DFT-PBEsol run on CuAgI2 in P-4m2 (remark: doubtful: the cell and its end members may not have kept one structure) finished: energy of mixing from CuI and AgI in the F-43m structure = 8.936 meV/atom